Calculated properties

We ran rev-vdW-DF2 on aluminum incorporated on the tin sublattice in SnZrNb$_2$S$_8$ (space group P3m1) (1 out of 4) (remark: doubtful: it includes the strain energy of another functional's geometry) and found that its substitution energy is -1.26 eV.
When BaAl$_2$B$_2$O$_7$ (space group R32) is calculated with HSE06, the median energy of the optical transitions is 13.88 eV.
We ran MACE-MPA-0 (machine-learned potential) on phosphorus incorporated on the antimony sublattice (site 3 of 3) in Ga$_2$AlAsSb$_2$ (space group P2) (1 out of 8) and found that its substitution energy is -0.44 eV.
When aluminum incorporated on the tin sublattice in Zr$_3$SnN (space group Cmcm) (1 out of 6) is calculated with r²SCAN+SOC, the density of states within about 0.4 eV of the Fermi level is 0.473 states/eV per atom.
When CuIn$_3$As$_2$Te$_2$ (space group P$\bar{4}$m2) is calculated with HSE06, the calculated widest gap near the Fermi level is 0.492 eV and the calculated gap between filled and empty levels is 0.492 eV.
When Zr substituting for Ga (4-fold site) in Ca2Ga2O5 (space group Ima2) (1 in 8) is calculated with r2SCAN, the calculated widest gap near the Fermi level is 2.779 eV and the calculated gap between filled and empty levels is 0.000 eV.
We ran LDA on MgBeSe$_2$(110) surface (space group I$\bar{4}$2d) (4.0 Å thin film) and found that its electron affinity is 3.19 eV.
When Cd6ZnHgS6Te2 (space group P1) is calculated with HSE06, the energy of formation is -0.62 eV/atom.
We ran optB88-vdW on titanium incorporated on the tin sublattice (site 2 of 2) in NbMoSn$_2$S$_8$ (space group Pmm2) (1 out of 4) (remark: doubtful: it includes the strain energy of another functional's geometry) and found that its substitution energy is -3.48 eV.
We ran HSE06 on the (100) surface of Mg5Zn4 (space group I4/mmm) (13.1 Å film) and found that its density of states within about 0.2 eV of the Fermi level is 0.354 states/eV per atom.
When Ir$_3$Co$_4$Pt (space group P4mm) is calculated with vdW-DF-cx, the density of states within about 0.4 eV of the Fermi level is 1.339 states/eV per atom, the spin polarisation near the Fermi level is -14.62 % and the largest spin moment on one atom is 1.617 μB.
We ran PBE0 on gold incorporated on the lead sublattice in CsPbInCl$_6$ (space group P312) (1 out of 6) and found that its calculated gap between filled and empty levels is 2.641 eV, its net spin moment of the cell is 1 μB and its largest spin moment on one atom is 0.475 μB.